Simulation summary

Crystal & Symmetry & Theory & Remark & Result \\
\hline
stannite-type Cu₂FeSnSe₄ & - & DFT (r2SCAN) & - & sizes of spin moments (with spin-orbit coupling, Fe) 3.29 μB \\
tetragonal Rb₂MgGeTe₄ & I4̄2m & r2SCAN+rVV10 & - & energy of formation -0.86 eV/atom \\
monoclinic potassium plutonium bromide K₃PuBr₇ & Cm & hybrid DFT (HSE06) & - & calculated least direct gap 1.21 eV \\
Ti2Fe2Ir2ZnAl & P-4m2 & DFT (r2SCAN) & - & site moments (Ir) 0.05 μB \\
tetragonal intermetallic CaZrRh & P4/nmm & DFT (r2SCAN) & - & states at the Fermi level 1.09 per eV per atom \\
RuPt2Au & R-3m & DFT (r2SCAN) & - & resistivity times mean free path along worst axis 9.90 ×10⁻¹⁶ Ω m² \\
orthorhombic thallium palladium fluoride TlPd₂F₅ & Imma & DFT (r2SCAN) & - & nearest neighbours (Pd–F) 1.97 Å; nearest neighbours (Tl–F) 2.89 Å \\
monoclinic yttrium aluminum germanide Y₄AlGe₄ & C2/m & DFT (r2SCAN) & - & bulk modulus 83 GPa \\
tetragonal intermetallic VW₅Mo₂ & I4/mmm & DFT (r2SCAN) & metallic, and in good metals electrons carry most of the heat & bulk over shear modulus 2.12; longitudinal sound speed 5.57 km/s; transverse sound speed 3.00 km/s; mean sound speed 3.35 km/s; Debye temperature 400 K; minimum lattice thermal conductivity 1.0 W/(m K) \\
orthorhombic intermetallic SrMgIn₂ & Pnma & DFT (r2SCAN) & - & resistivity times mean free path along worst axis 46.8 ×10⁻¹⁶ Ω m² \\
C12H9N3O2S & P-1 & r2SCAN+rVV10 shifted to the HSE06 gap & - & onset of direct absorption at 1 per μm 3.93 eV; calculated onset above band gap 0.08 eV; onset of direct absorption at 10 per μm 3.96 eV; direct absorption at 589 nm 0.00 per μm; efficiency of an ideal solar cell 0.5 μm thick by direct absorption 0.1 % \\
Y3CuN & Cmcm & DFT (r2SCAN) & - & volume 20.8 Å³/atom \\